Within DFT-r2SCAN, the (20-1) surface of Pr2CuSi (P21/m) is found to have a work function of 2.60 eV.
orthorhombic ZnSiAsP (I2_12_12_1, orthorhombic) was studied in HSEsol (remark: without LO-TO splitting), where its highest zone-center phonon equals 486 cm⁻¹.